Compound	Symmetry	Case	Functional	Result
Ni8TiGeSi6	R3, #146	-	r2SCAN	density of states within about 0.4 eV of the Fermi level 0.433 states/eV per atom; energy of mixing from Ni4GeSi3 and Ni4TiSi3 in the R3 structure -24.61 meV/atom
Ta3C2Si	P6_3/mmc, #194	B(C) defect, 25% B	PBE	density of states within about 0.4 eV of the Fermi level 0.384 states/eV per atom
ZrNbCN	P4/mmm, #123	P(C) defect, under +3.6% of biaxial strain in the (001) plane (on the ordered crystal's own axes), 1 in 8	WC	density of states within about 0.4 eV of the Fermi level 0.371 states/eV per atom
ZrSnS2Te2	P3m1, #156	neutral Sn(S) defect (next to 3 Zr), 24-atom cell	LDA	density of states within about 0.4 eV of the Fermi level 0.470 states/eV per atom